{"compound": "Au4Pd7Zr", "space_group": "P-1, No. 2", "method": "DFT (r2SCAN)", "electric field gradient Vzz at Zr [×10²¹ V/m²]": 3.03, "ηQ(Zr)": 0.28, "magnitude of the Zr quadrupole coupling constant [MHz]": 12.9, "highest Zr NQR frequency [MHz]": 3.81}
{"compound": "CuRhMgSr", "space_group": "R3m, No. 160", "method": "DFT (r2SCAN)", "electric field gradient Vzz at Sr [×10²¹ V/m²]": -8.11, "ηQ(Sr)": 0.00, "magnitude of the Sr quadrupole coupling constant [MHz]": 59.8, "highest Sr NQR frequency [MHz]": 9.97, "electric field gradient Vzz at Mg [×10²¹ V/m²]": 2.73, "ηQ(Mg)": 0.00}
{"compound": "PdRh2Mg2Sc5", "space_group": "P4/mbm, No. 127", "method": "DFT (r2SCAN)", "electric field gradient Vzz at Pd [×10²¹ V/m²]": -2.01, "ηQ(Pd)": 0.00, "magnitude of the Pd quadrupole coupling constant [MHz]": 32.1, "highest Pd NQR frequency [MHz]": 9.64}
{"compound": "RhNiAsO6", "space_group": "P-31c, No. 163", "method": "r²SCAN+U", "electric field gradient Vzz at Ni [×10²¹ V/m²]": -0.69, "ηQ(Ni)": 0.00, "magnitude of the Ni quadrupole coupling constant [MHz]": 2.72, "highest Ni NQR frequency [MHz]": 1.36, "electric field gradient Vzz at Rh [×10²¹ V/m²]": -0.14, "ηQ(Rh)": 0.00}
{"compound": "Ca4PtGa", "space_group": "C2/c", "method": "DFT (r2SCAN)", "electric field gradient Vzz at Ga [×10²¹ V/m²]": 6.64, "ηQ(Ga)": 0.19, "magnitude of the Ga quadrupole coupling constant [MHz]": 27.4, "highest Ga NQR frequency [MHz]": 13.8}
{"compound": "Pt9GaSn2", "space_group": "P4/mmm", "method": "DFT (r2SCAN)", "electric field gradient Vzz at Ga [×10²¹ V/m²]": -0.85, "ηQ(Ga)": 0.00, "magnitude of the Ga quadrupole coupling constant [MHz]": 3.49, "highest Ga NQR frequency [MHz]": 1.75, "electric field gradient Vzz at Sn [×10²¹ V/m²]": 1.17, "ηQ(Sn)": 0.00}
{"compound": "Al7AuBa2", "space_group": "P-4m2, No. 115", "method": "DFT (r2SCAN)", "electric field gradient Vzz at Ba [×10²¹ V/m²]": -2.18, "ηQ(Ba)": 0.54, "magnitude of the Ba quadrupole coupling constant [MHz]": 12.4, "highest Ba NQR frequency [MHz]": 6.52}
{"compound": "SnLaBa", "space_group": "I4/mmm, No. 139", "method": "DFT (r2SCAN)", "electric field gradient Vzz at Ba [×10²¹ V/m²]": 0.53, "ηQ(Ba)": 0.00, "magnitude of the Ba quadrupole coupling constant [MHz]": 3.04, "highest Ba NQR frequency [MHz]": 1.52, "electric field gradient Vzz at La [×10²¹ V/m²]": 19.8, "ηQ(La)": 0.32}
{"compound": "BiGaAlSe4", "space_group": "P4/nnc", "method": "r²SCAN+rVV10", "electric field gradient Vzz at Se [×10²¹ V/m²]": -10.1, "ηQ(Se)": 0.87}
{"compound": "Cu2ZrAs2", "space_group": "P-3m1, No. 164", "method": "DFT (r2SCAN)", "electric field gradient Vzz at Zr [×10²¹ V/m²]": -1.17, "ηQ(Zr)": 0.00, "magnitude of the Zr quadrupole coupling constant [MHz]": 4.98, "highest Zr NQR frequency [MHz]": 1.49, "electric field gradient Vzz at Cu [×10²¹ V/m²]": 0.50, "ηQ(Cu)": 0.00}
{"compound": "K2AgRhCl6", "space_group": "P-3m1", "method": "r²SCAN+rVV10", "electric field gradient Vzz at K [×10²¹ V/m²]": 0.73, "ηQ(K)": 0.00, "magnitude of the K quadrupole coupling constant [MHz]": 1.07, "highest K NQR frequency [MHz]": 0.533, "electric field gradient Vzz at Ag [×10²¹ V/m²]": -3.25, "ηQ(Ag)": 0.00}
{"compound": "In2Pt3La", "space_group": "Pnma, No. 62", "method": "DFT (r2SCAN)", "electric field gradient Vzz at La [×10²¹ V/m²]": 6.51, "ηQ(La)": 0.28, "magnitude of the La quadrupole coupling constant [MHz]": 32.4, "highest La NQR frequency [MHz]": 6.89}
{"compound": "CoLiCs2O4", "space_group": "Fddd, No. 70", "method": "r²SCAN+U", "electric field gradient Vzz at O [×10²¹ V/m²]": 7.91, "ηQ(O)": 0.52, "magnitude of the O quadrupole coupling constant [MHz]": 4.90, "highest O NQR frequency [MHz]": 1.40}
{"compound": "Zn6AgCo", "space_group": "P4/mmm, No. 123", "method": "DFT (r2SCAN)", "electric field gradient Vzz at Co [×10²¹ V/m²]": -7.01, "ηQ(Co)": 0.00, "magnitude of the Co quadrupole coupling constant [MHz]": 71.2, "highest Co NQR frequency [MHz]": 15.3, "electric field gradient Vzz at Ag [×10²¹ V/m²]": 1.01, "ηQ(Ag)": 0.00}
{"compound": "CdOsK2H6", "space_group": "P-3m1, No. 164", "method": "DFT (r2SCAN)", "electric field gradient Vzz at H [×10²¹ V/m²]": 1.09, "ηQ(H)": 0.14, "magnitude of the H quadrupole coupling constant [MHz]": 0.075, "highest H NQR frequency [MHz]": 0.059}
{"compound": "Li2Ag4P6O18·2H2O", "space_group": "P-1", "method": "DFT (r2SCAN)", "electric field gradient Vzz at Li [×10²¹ V/m²]": 0.037, "ηQ(Li)": 0.86, "magnitude of the Li quadrupole coupling constant [MHz]": 0.036, "highest Li NQR frequency [MHz]": 0.020}
{"compound": "NaYC2N4", "space_group": "Pbcn, No. 60", "method": "DFT (r2SCAN)", "electric field gradient Vzz at C [×10²¹ V/m²]": -4.17, "ηQ(C)": 0.01}
{"compound": "ordered Hf0.5Zr0.5TaSi", "space_group": "I4mm, No. 107", "method": "DFT (r2SCAN)", "electric field gradient Vzz at Hf [×10²¹ V/m²]": -18.8, "ηQ(Hf)": 0.00, "magnitude of the Hf quadrupole coupling constant [MHz]": 1528, "highest Hf NQR frequency [MHz]": 328, "electric field gradient Vzz at Zr [×10²¹ V/m²]": -7.27, "ηQ(Zr)": 0.00}
{"compound": "Y2Ir9B6", "space_group": "P6/mmm", "method": "DFT (r2SCAN)", "electric field gradient Vzz at Y [×10²¹ V/m²]": 7.62, "ηQ(Y)": 0.00}
{"compound": "Ba2CaPd2", "space_group": "Immm", "method": "DFT (r2SCAN)", "electric field gradient Vzz at Ba [×10²¹ V/m²]": -2.68, "ηQ(Ba)": 0.78, "magnitude of the Ba quadrupole coupling constant [MHz]": 15.3, "highest Ba NQR frequency [MHz]": 8.39, "electric field gradient Vzz at Ca [×10²¹ V/m²]": 5.11, "ηQ(Ca)": 0.22}
{"compound": "Mo2WS6", "space_group": "P3m1, No. 156", "method": "r²SCAN+rVV10", "electric field gradient Vzz at W [×10²¹ V/m²]": -17.6, "ηQ(W)": 0.00}
{"compound": "YNbB4", "space_group": "P6/mmm", "method": "DFT (r2SCAN)", "electric field gradient Vzz at B [×10²¹ V/m²]": 0.13, "ηQ(B)": 0.00, "magnitude of the B quadrupole coupling constant [MHz]": 0.129, "highest B NQR frequency [MHz]": 0.065}
{"compound": "PdRaO3", "space_group": "P6_3/mmc, No. 194", "method": "DFT (r2SCAN)", "electric field gradient Vzz at Ra [×10²¹ V/m²]": 33.6, "ηQ(Ra)": 0.00, "electric field gradient Vzz at O [×10²¹ V/m²]": -13.9, "ηQ(O)": 0.05, "magnitude of the O quadrupole coupling constant [MHz]": 8.59, "highest O NQR frequency [MHz]": 2.58}
{"compound": "GaScO3", "space_group": "Pnma, No. 62", "method": "DFT (r2SCAN)", "electric field gradient Vzz at Sc [×10²¹ V/m²]": -4.66, "ηQ(Sc)": 0.86, "magnitude of the Sc quadrupole coupling constant [MHz]": 24.8, "highest Sc NQR frequency [MHz]": 4.89, "electric field gradient Vzz at Ga [×10²¹ V/m²]": 3.14, "ηQ(Ga)": 0.87}
{"compound": "Nb3VRu2", "space_group": "Cmmm", "method": "DFT (r2SCAN)", "electric field gradient Vzz at V [×10²¹ V/m²]": -3.67, "ηQ(V)": 0.08, "magnitude of the V quadrupole coupling constant [MHz]": 4.62, "highest V NQR frequency [MHz]": 0.989, "electric field gradient Vzz at Ru [×10²¹ V/m²]": 3.42, "ηQ(Ru)": 0.01}
{"compound": "Au3Ag2Pd3", "space_group": "Immm, No. 71", "method": "DFT (r2SCAN)", "electric field gradient Vzz at Ag [×10²¹ V/m²]": -2.43, "ηQ(Ag)": 0.07}
{"compound": "Al3ZnTi6", "space_group": "P2_1/m, No. 11", "method": "DFT (r2SCAN)", "electric field gradient Vzz at Zn [×10²¹ V/m²]": 1.74, "ηQ(Zn)": 0.69, "magnitude of the Zn quadrupole coupling constant [MHz]": 5.12, "highest Zn NQR frequency [MHz]": 1.43}
{"compound": "Al4ScCa", "space_group": "F-43m, No. 216", "method": "DFT (r2SCAN)", "electric field gradient Vzz at Ca [×10²¹ V/m²]": 0.00, "electric field gradient Vzz at Sc [×10²¹ V/m²]": 0.00, "electric field gradient Vzz at Al [×10²¹ V/m²]": 0.65, "ηQ(Al)": 0.00, "magnitude of the Al quadrupole coupling constant [MHz]": 2.31, "highest Al NQR frequency [MHz]": 0.694}
{"compound": "Ga2LaKI6", "space_group": "R3, No. 146", "method": "r²SCAN+rVV10", "electric field gradient Vzz at K [×10²¹ V/m²]": 0.37, "ηQ(K)": 0.00, "magnitude of the K quadrupole coupling constant [MHz]": 0.536, "highest K NQR frequency [MHz]": 0.268, "electric field gradient Vzz at La [×10²¹ V/m²]": 0.20, "ηQ(La)": 0.00}
{"compound": "C5H5BBrF4N", "space_group": "C2/c, No. 15", "method": "r²SCAN+rVV10", "electric field gradient Vzz at B [×10²¹ V/m²]": 0.092, "ηQ(B)": 0.74, "magnitude of the B quadrupole coupling constant [MHz]": 0.090, "highest B NQR frequency [MHz]": 0.049, "electric field gradient Vzz at N [×10²¹ V/m²]": 1.93, "ηQ(N)": 0.57}
{"compound": "Co5KS8", "space_group": "C2/m, No. 12", "method": "DFT (r2SCAN)", "electric field gradient Vzz at K [×10²¹ V/m²]": -2.30, "ηQ(K)": 0.66, "magnitude of the K quadrupole coupling constant [MHz]": 3.36, "highest K NQR frequency [MHz]": 1.80}
{"compound": "ordered Hf0.5Ti0.5Al", "space_group": "P4/mmm, No. 123", "method": "DFT (r2SCAN)", "electric field gradient Vzz at Hf [×10²¹ V/m²]": 9.12, "ηQ(Hf)": 0.00, "magnitude of the Hf quadrupole coupling constant [MHz]": 743, "highest Hf NQR frequency [MHz]": 159, "electric field gradient Vzz at Ti [×10²¹ V/m²]": 2.71, "ηQ(Ti)": 0.00}